Calculated properties

r²SCAN run on K₂SbCO₇P (space group P2₁/m, #11) finished: phonon contribution to the Helmholtz free energy (T = 50 K) = 83 meV per atom, phonon contribution to the Helmholtz free energy (T = 100 K) = 81 meV per atom, phonon contribution to the Helmholtz free energy (T = 200 K) = 68 meV per atom, phonon contribution to the Helmholtz free energy (T = 298 K) = 49 meV per atom, phonon contribution to the Helmholtz free energy (T = 600 K) = -44 meV per atom, phonon contribution to the Helmholtz free energy (T = 1000 K) = -220 meV per atom
r²SCAN run on CrIn₂TeO₈ (space group Cmmm, #65) finished: phonon contribution to the Helmholtz free energy (T = 50 K) = 71 meV per atom, phonon contribution to the Helmholtz free energy (T = 100 K) = 70 meV per atom, phonon contribution to the Helmholtz free energy (T = 200 K) = 62 meV per atom, phonon contribution to the Helmholtz free energy (T = 298 K) = 47 meV per atom, phonon contribution to the Helmholtz free energy (T = 600 K) = -34 meV per atom, phonon contribution to the Helmholtz free energy (T = 1000 K) = -196 meV per atom
r2SCAN+rVV10 run on Mg3MnSe4 (space group Pmn21) finished: phonon contribution to the Helmholtz free energy (T = 50 K) = 33 meV per atom, phonon contribution to the Helmholtz free energy (T = 100 K) = 29 meV per atom, phonon contribution to the Helmholtz free energy (T = 200 K) = 9 meV per atom, phonon contribution to the Helmholtz free energy (T = 298 K) = -21 meV per atom, phonon contribution to the Helmholtz free energy (T = 600 K) = -155 meV per atom, phonon contribution to the Helmholtz free energy (T = 1000 K) = -392 meV per atom
r²SCAN run on CdGaPS (space group R3m) finished: phonon contribution to the Helmholtz free energy (T = 50 K) = 38 meV per atom, phonon contribution to the Helmholtz free energy (T = 100 K) = 35 meV per atom, phonon contribution to the Helmholtz free energy (T = 200 K) = 17 meV per atom, phonon contribution to the Helmholtz free energy (T = 298 K) = -10 meV per atom, phonon contribution to the Helmholtz free energy (T = 600 K) = -135 meV per atom, phonon contribution to the Helmholtz free energy (T = 1000 K) = -359 meV per atom
r²SCAN run on IrIn₂BiO₈ (space group Cmmm, #65) finished: phonon contribution to the Helmholtz free energy (T = 50 K) = 65 meV per atom, phonon contribution to the Helmholtz free energy (T = 100 K) = 63 meV per atom, phonon contribution to the Helmholtz free energy (T = 200 K) = 53 meV per atom, phonon contribution to the Helmholtz free energy (T = 298 K) = 36 meV per atom, phonon contribution to the Helmholtz free energy (T = 600 K) = -54 meV per atom, phonon contribution to the Helmholtz free energy (T = 1000 K) = -228 meV per atom
r²SCAN run on langasite-type catangasite finished: phonon contribution to the Helmholtz free energy (T = 50 K) = 75 meV per atom, phonon contribution to the Helmholtz free energy (T = 100 K) = 74 meV per atom, phonon contribution to the Helmholtz free energy (T = 200 K) = 64 meV per atom, phonon contribution to the Helmholtz free energy (T = 298 K) = 48 meV per atom, phonon contribution to the Helmholtz free energy (T = 600 K) = -36 meV per atom, phonon contribution to the Helmholtz free energy (T = 1000 K) = -201 meV per atom
r²SCAN run on Zr₆O₁₁ (space group Pmm2, #25) finished: phonon contribution to the Helmholtz free energy (T = 50 K) = 66 meV per atom, phonon contribution to the Helmholtz free energy (T = 100 K) = 64 meV per atom, phonon contribution to the Helmholtz free energy (T = 200 K) = 55 meV per atom, phonon contribution to the Helmholtz free energy (T = 298 K) = 38 meV per atom, phonon contribution to the Helmholtz free energy (T = 600 K) = -49 meV per atom, phonon contribution to the Helmholtz free energy (T = 1000 K) = -220 meV per atom
r2SCAN+rVV10 run on BaGeP₂ (space group I4̄2d, #122) finished: phonon contribution to the Helmholtz free energy (T = 50 K) = 34 meV per atom, phonon contribution to the Helmholtz free energy (T = 100 K) = 30 meV per atom, phonon contribution to the Helmholtz free energy (T = 200 K) = 10 meV per atom, phonon contribution to the Helmholtz free energy (T = 298 K) = -20 meV per atom, phonon contribution to the Helmholtz free energy (T = 600 K) = -154 meV per atom, phonon contribution to the Helmholtz free energy (T = 1000 K) = -391 meV per atom
r²SCAN run on Sc3N2 (space group P-3m1) finished: phonon contribution to the Helmholtz free energy (T = 50 K) = 64 meV per atom, phonon contribution to the Helmholtz free energy (T = 100 K) = 63 meV per atom, phonon contribution to the Helmholtz free energy (T = 200 K) = 56 meV per atom, phonon contribution to the Helmholtz free energy (T = 298 K) = 42 meV per atom, phonon contribution to the Helmholtz free energy (T = 600 K) = -38 meV per atom, phonon contribution to the Helmholtz free energy (T = 1000 K) = -200 meV per atom
r²SCAN run on lithium hexafluoroaurate (space group R3̄, #148) finished: phonon contribution to the Helmholtz free energy (T = 50 K) = 57 meV per atom, phonon contribution to the Helmholtz free energy (T = 100 K) = 55 meV per atom, phonon contribution to the Helmholtz free energy (T = 200 K) = 42 meV per atom, phonon contribution to the Helmholtz free energy (T = 298 K) = 22 meV per atom, phonon contribution to the Helmholtz free energy (T = 600 K) = -79 meV per atom, phonon contribution to the Helmholtz free energy (T = 1000 K) = -269 meV per atom
r²SCAN run on CaGeSeO₆ (space group P312, #149) finished: phonon contribution to the Helmholtz free energy (T = 50 K) = 79 meV per atom, phonon contribution to the Helmholtz free energy (T = 100 K) = 78 meV per atom, phonon contribution to the Helmholtz free energy (T = 200 K) = 72 meV per atom, phonon contribution to the Helmholtz free energy (T = 298 K) = 59 meV per atom, phonon contribution to the Helmholtz free energy (T = 600 K) = -12 meV per atom, phonon contribution to the Helmholtz free energy (T = 1000 K) = -162 meV per atom
r²SCAN run on Y₇LaO₁₂ (space group C2/c, #15) finished: phonon contribution to the Helmholtz free energy (T = 50 K) = 58 meV per atom, phonon contribution to the Helmholtz free energy (T = 100 K) = 56 meV per atom, phonon contribution to the Helmholtz free energy (T = 200 K) = 47 meV per atom, phonon contribution to the Helmholtz free energy (T = 298 K) = 30 meV per atom, phonon contribution to the Helmholtz free energy (T = 600 K) = -61 meV per atom, phonon contribution to the Helmholtz free energy (T = 1000 K) = -239 meV per atom